Calculated properties

ordered Si0.5Ge0.5 in Pmna, No. 53, applied [100]–[010] shear of +4.5% by PW91 => E(ε) − E(0) 5.762 meV/atom, σ_shear 1.855 GPa